| Crystal | System | Functional | Remark | Result |
|---|---|---|---|---|
| the gas-phase reaction MoO2Br2 + SiH(OSiH3)3 → Mo(OSi(OSiH3)3)(OH)Br2 | second reactant: a molecular model of a hydride; surface modeled: silica | PW6B95-D3(BJ) on a saddle from the learned potential OrbMol-v2 | not checked against measurements; DFT didn't confirm this saddle | transition-state electronic energy relative to the separated reactants (triplet path) 201.3 kJ/mol |
| the gas-phase addition MoO2I2 + CH3OH → Mo(OHCH2O)(OH)I2 | - | PW6B95-D3(BJ) on a saddle from the learned potential OrbMol-v2 | not checked against measurements; DFT didn't confirm this saddle | transition-state electronic energy relative to the separated reactants (singlet path) 238.9 kJ/mol |
| the gas-phase silylation RhCl3 + SiH4 → Rh(SiH3)Cl2 + HCl | - | r2SCAN-D4 on a saddle from the learned potential OrbMol-v2 | not checked against measurements; DFT didn't confirm this saddle; a ground state's spin is unsure | transition-state electronic energy relative to the separated reactants (singlet path, step 1 of 2) -81.5 kJ/mol; transition-state electronic energy relative to the separated reactants (singlet path, step 2 of 2) -100.3 kJ/mol |
| the gas-phase protolysis TaI5 + HCOOH → Ta(HCOO)I4 + HI | - | PW6B95-D3(BJ) on a saddle from the learned potential OrbMol-v2 | not checked against measurements; DFT didn't confirm this saddle | transition-state electronic energy relative to the separated reactants (singlet path) -11.5 kJ/mol |
| oxidative addition RhCl(PF3)(g) + SiH4(g) → RhH(SiH3)Cl(PF3)(g) | - | r2SCAN-D4 on a saddle from the learned potential OrbMol-v2 | not checked against measurements; DFT didn't confirm this saddle | transition-state electronic energy relative to the separated reactants (singlet path, step 2 of 2) -92.7 kJ/mol |
| the gas-phase silylation Pt(MeCp)(CH3)3 + SiH2Cl2 → Pt(SiHCl2)(MeCp)(CH3)2 + CH4 | - | PBE0-D3(BJ) on a saddle from the learned potential OrbMol-v2 | not checked against measurements; DFT didn't confirm this saddle | transition-state electronic energy relative to the separated reactants (singlet path, step 1 of 2) 106.5 kJ/mol |
| formation of PtF5 and HF from PtF6 and a free H atom via gas-phase abstraction | - | r2SCAN-D4 on a saddle from the learned potential OrbMol-v2 | not checked against measurements; DFT didn't confirm this saddle; strong spin-orbit coupling is left out | transition-state electronic energy relative to the separated reactants (doublet path) -18.1 kJ/mol |
| gas-phase oxidative addition Ru(PhEt) + H2 → RuH2(PhEt) | PhEt: ethylbenzene | ωB97M-V on a saddle from the learned potential OrbMol-v2 | not checked against measurements; DFT didn't confirm this saddle | transition-state electronic energy relative to the separated reactants (triplet path, step 1 of 2) -8.7 kJ/mol |